Calculated properties

r²SCAN+rVV10//rev-vdW-DF2 predicts that a MeC(NMe)2 adsorbate layer on Cu(111) (0.9 nm² cell, Me-amd: N,N'-dimethylacetamidinate) (remark: not checked against measurements) has a mean formation energy per adsorbate (1.1 per nm², against CH4(g), NH3(g) and H2(g)) of 4.06 eV, a mean formation energy per adsorbate (2.2 per nm², against CH4(g), NH3(g) and H2(g)) of 4.05 eV, a mean formation energy per adsorbate (3.3 per nm², against CH4(g), NH3(g) and H2(g)) of 4.20 eV and a mean formation energy per adsorbate (4.4 per nm², against CH4(g), NH3(g) and H2(g)) of 4.72 eV.
r²SCAN+rVV10//rev-vdW-DF2 predicts that an adlayer of atomic Ru on Ru(10-15) (1.35 nm² cell) (remark: not checked against measurements; lies above a mixture of thinner and denser layers in rev-vdW-DF2) has a mean formation energy per adsorbate (3.0 per nm², against Ru(s)) of 0.09 eV, a mean formation energy per adsorbate (11.8 per nm², against Ru(s)) of 0.07 eV and a mean formation energy per adsorbate (14.8 per nm², against Ru(s)) of 0.08 eV.
r²SCAN+rVV10//rev-vdW-DF2 gives an adlayer of dmap on Ni/Si-terminated NiSi(111) (1.16 nm² cell, dmap: 1-dimethylamino-2-propoxide) (remark: not checked against measurements; may be far too high, as forms that rebuild the surface were set aside) a mean formation energy per adsorbate (5.2 per nm², against CH4(g), H2O(g), NH3(g) and H2(g)) of 5.18 eV.
RPBE//rev-vdW-DF2 predicts that molybdenum (110) substrate carrying an adsorbed layer of atomic hydrogen (slab cell with a surface area of 1.12 nm²) has a mean formation energy per adsorbate (0.9 per nm², against H2(g)) of -0.58 eV, a mean formation energy per adsorbate (2.7 per nm², against H2(g)) of -0.60 eV, a mean formation energy per adsorbate (5.3 per nm², against H2(g)) of -0.59 eV, a mean formation energy per adsorbate (8.0 per nm², against H2(g)) of -0.61 eV, a mean formation energy per adsorbate (10.7 per nm², against H2(g)) of -0.60 eV and a mean formation energy per adsorbate (14.3 per nm², against H2(g)) of -0.59 eV.
r²SCAN+rVV10//rev-vdW-DF2 predicts that an adlayer of SiH3 on Rh(211) (1.07 nm² cell) (remark: the slab's lower magnetic state isn't used) has a mean formation energy per adsorbate (2.8 per nm², against SiH4(g) and H2(g)) of -3.28 eV.
rev-vdW-DF2 predicts that an adlayer of C2H5 on Al/Rh-terminated RhAl(110) (1.01 nm² cell) (remark: not checked against measurements; at best metastable in rev-vdW-DF2; a forced packing, past saturation) has a mean formation energy per adsorbate (11.9 per nm², against CH4(g) and H2(g)) of 3.10 eV.
rev-vdW-DF2 predicts that an adlayer of atomic Si on Si-terminated hexagonal MoSi2(10-11) (slab cell with a surface area of 1.07 nm²) (remark: not checked against measurements) has a mean formation energy per adsorbate (0.9 per nm², against SiH4(g) and H2(g)) of -0.61 eV, a mean formation energy per adsorbate (3.7 per nm², against SiH4(g) and H2(g)) of -0.49 eV, a mean formation energy per adsorbate (5.6 per nm², against SiH4(g) and H2(g)) of -0.35 eV, a mean formation energy per adsorbate (7.5 per nm², against SiH4(g) and H2(g)) of -0.27 eV, a mean formation energy per adsorbate (9.4 per nm², against SiH4(g) and H2(g)) of -0.25 eV and a mean formation energy per adsorbate (11.2 per nm², against SiH4(g) and H2(g)) of -0.23 eV.
r²SCAN+rVV10//rev-vdW-DF2 gives HCOO adsorbed on Ir(211) (slab cell with a surface area of 1.09 nm²) a mean formation energy per adsorbate (8.2 per nm², against H2O(g), CH4(g) and H2(g)) of 1.35 eV, a mean formation energy per adsorbate (9.1 per nm², against H2O(g), CH4(g) and H2(g)) of 1.53 eV and a mean formation energy per adsorbate (11.0 per nm², against H2O(g), CH4(g) and H2(g)) of 1.93 eV.
RPBE//rev-vdW-DF2 predicts that the C49-TiSi2(021) slab (bulk axes a < c < b) with a layer of Ti adatoms on its Si-terminated surface (slab cell with a surface area of 1.36 nm²) (remark: not checked against measurements; lies above a mixture of thinner and denser layers in rev-vdW-DF2; the program warned about an electronic state) has a mean formation energy per adsorbate (14.7 per nm², against Ti(s)) of -0.06 eV.
optB88-vdW//rev-vdW-DF2 predicts that the OH adlayer on the Si-terminated CoSi2(111) surface (slab cell with a surface area of 1.12 nm²) (remark: not checked against measurements) has a mean formation energy per adsorbate (0.9 per nm², against H2O(g) and H2(g)) of -0.76 eV.
r²SCAN+rVV10//rev-vdW-DF2 gives CN adsorbed on Ni(111) (slab cell with a surface area of 0.85 nm²) (remark: not checked against measurements; the surface itself rearranges) a mean formation energy per adsorbate (5.9 per nm², against CH4(g), NH3(g) and H2(g)) of 2.34 eV and a mean formation energy per adsorbate (7.1 per nm², against CH4(g), NH3(g) and H2(g)) of 2.51 eV.
optB88-vdW//rev-vdW-DF2 predicts that an adlayer of CH3O on N-terminated ε-TaN(10-11) (1.12 nm² cell) (remark: not checked against measurements) has a mean formation energy per adsorbate (0.9 per nm², against CH4(g), H2O(g) and H2(g)) of -1.28 eV, a mean formation energy per adsorbate (1.8 per nm², against CH4(g), H2O(g) and H2(g)) of -1.29 eV, a mean formation energy per adsorbate (3.6 per nm², against CH4(g), H2O(g) and H2(g)) of -1.27 eV, a mean formation energy per adsorbate (5.4 per nm², against CH4(g), H2O(g) and H2(g)) of -1.13 eV, a mean formation energy per adsorbate (6.3 per nm², against CH4(g), H2O(g) and H2(g)) of -1.03 eV and a mean formation energy per adsorbate (7.1 per nm², against CH4(g), H2O(g) and H2(g)) of -0.95 eV.
rev-vdW-DF2 predicts that Al/Ni-terminated NiAl(110) with an adlayer of Cl atoms (slab cell with a surface area of 0.94 nm²) (remark: not checked against measurements; lies above a mixture of thinner and denser layers in rev-vdW-DF2) has a mean formation energy per adsorbate (3.2 per nm², against Cl2(g)) of -1.94 eV, a mean formation energy per adsorbate (4.3 per nm², against Cl2(g)) of -1.96 eV, a mean formation energy per adsorbate (5.3 per nm², against Cl2(g)) of -1.98 eV and a mean formation energy per adsorbate (7.5 per nm², against Cl2(g)) of -2.00 eV.
rev-vdW-DF2 predicts that adsorbed OH on the Hf/N-terminated (100) surface of HfN (slab cell with a surface area of 1.03 nm²) (remark: not checked against measurements; the program warned about an electronic state) has a mean formation energy per adsorbate (1.0 per nm², against H2O(g) and H2(g)) of -1.73 eV, a mean formation energy per adsorbate (3.9 per nm², against H2O(g) and H2(g)) of -1.84 eV, a mean formation energy per adsorbate (5.8 per nm², against H2O(g) and H2(g)) of -1.83 eV, a mean formation energy per adsorbate (7.8 per nm², against H2O(g) and H2(g)) of -1.84 eV, a mean formation energy per adsorbate (9.7 per nm², against H2O(g) and H2(g)) of -1.82 eV and a mean formation energy per adsorbate (11.7 per nm², against H2O(g) and H2(g)) of -1.72 eV.
rev-vdW-DF2 predicts that an adlayer of atomic I on Ni-terminated δ-Ni2Si(100) (axes b < a < c) (1.05 nm² cell) (remark: not checked against measurements) has a mean formation energy per adsorbate (6.7 per nm², against I2(g)) of -1.49 eV and a mean formation energy per adsorbate (7.6 per nm², against I2(g)) of -1.44 eV.
RPBE//rev-vdW-DF2 gives atomic Cl adsorbed on Si-terminated PtSi(011) (axes b < a < c) (slab cell with a surface area of 1.58 nm²) (remark: not checked against measurements; the surface itself rearranges; lies above a mixture of thinner and denser layers in rev-vdW-DF2) a mean formation energy per adsorbate (8.9 per nm², against Cl2(g)) of -1.40 eV.